First-principles data

Calculations on TiGaAl (space group P4/nmm) with r2SCAN meta-GGA yield a ΔE_f of -0.38 eV/atom. Calculations on BaSr2As2 (space group P-3m1) with mTASK (remark: doubtful) yield a m_e* of 0.83 mₑ.